{"compound": "iron monoboride (FeB)", "space_group": "#62", "system": "(001) face, 5.9-Å-thick slab", "method": "DFT (PBE)", "magnetization M [μB/atom]": 0.87}
{"compound": "CoFe", "space_group": "#11", "system": "(010) face, 9.9-Å-thick slab", "method": "AM05", "magnetization M [μB/atom]": 2.21}
{"compound": "Mn2ZnAl", "space_group": "#123", "system": "(110) face, 7.7-Å-thick slab", "method": "DFT (PBEsol)", "magnetization M [μB/atom]": 1.31}
{"compound": "lead iron tantalate (Pb2FeTaO6)", "space_group": "#123", "method": "BLYP", "remark": "not the ground state", "magnetization M [μB/atom]": 0.38}
{"compound": "CrAlO2Cl2", "space_group": "#25", "method": "rVV10", "magnetization M [μB/atom]": 0.50}
{"compound": "nickel (Ni)", "system": "(001) film, approximately 9 Å thick, with Pd on the outermost Ni sites", "method": "DFT (PBE)", "magnetization M [μB/atom]": 0.48}
{"compound": "manganese phosphide (MnP)", "space_group": "#62", "method": "DFT (LDA)", "magnetization M [μB/atom]": 0.68, "observed": "saturation moment per atom 0.6 μB"}
{"compound": "Zr2VSe6", "system": "sheet", "method": "DFT (PBEsol)", "magnetization M [μB/atom]": 0.13}